Computed values

HfO2 in Pca21, Sc on Hf's site next to Ta on Hf's site, charge -1, spin 1/2, about C1 symmetry, nucleus: Hf with 7 O at 2.04 to 2.25 Å, 3.51 Å from the atom with the most spin by HSE (remark: hardly checked against measurements for such a metal; the electron may be partly the host's own; the isotropic part lacks core polarization) -> smallest-magnitude principal value of the ¹⁷⁷Hf hyperfine tensor 8.68 MHz, ¹⁷⁷Hf A-tensor eigenvalue of intermediate magnitude 9.34 MHz, ¹⁷⁷Hf principal hyperfine coupling constant (largest in magnitude) 9.75 MHz